DFT results

NbScSi (#139), neutral antisite Sc on the Nb sublattice, simulation box of 30 atoms
functional: BEEF-vdW
density of states within about 0.4 eV of the Fermi level: 0.880 states/eV per atom

AlCr3ZnMnSe8 (#160)
functional: hybrid DFT (HSE06)
formation energy: -0.9 eV/atom

Hf3Zr3FeBi2 (P31m), Ti substituting for Zr, 1 in 9
functional: DFT (r2SCAN)
substitution energy: 0.3 eV

Al2V2O7 (C2/c)
functional: MACE-MPA-0 (machine-learned potential)
remark: without LO-TO splitting
highest zone-center phonon: 869 cm-1

Cu2Pt(10-10) slab (#164), d_slab = 11.6 Å
functional: hybrid DFT (HSE06)
work function: 4.8 eV

Ag2V3 (#139), Ti at the vanadium position (8-fold site), 1 of 15 replaced
functional: DFT-PBEsol
substitution energy: 0.3 eV

ZnBeGe2As4 (#82)
functional: hybrid DFT (HSE06)
calculated widest gap near the Fermi level: 1.334 eV
calculated gap between filled and empty levels: 1.334 eV

Al3PdTa2 (#194), neutral vacant Al site, relative to the pure elements, supercell of 36 atoms
functional: hybrid DFT (HSE06)
remark: doubtful: it includes the strain energy of another functional's geometry
formation energy: 3.2 eV